DFT results

r²SCAN predicts that AgMo$_2$O$_6$ (Pmmn, No. 59) has a density of 5.16 g/cm³, an energy above competing phases of 80 meV/atom, a cohesive energy of 5.22 eV/atom and a states at Fermi level of 0.09 per eV per atom. GGA-PBEsol gives La$_3$Au$_3$Sb$_4$ (I-43d, No. 220) a density of 9.71 g/cm³. r²SCAN predicts that Mn$_2$Fe$_2$Pt$_4$B (P4/mmm, No. 123) has a density of 13.73 g/cm³, an energy above competing phases of 159 meV/atom, a cohesive energy of 5.32 eV/atom and a states at Fermi level of 0.46 per eV per atom. r2SCAN+rVV10 gives ZrICl2 (Amm2) a density of 3.80 g/cm³, an energy above competing phases of 16 meV/atom and a cohesive energy of 4.28 eV/atom.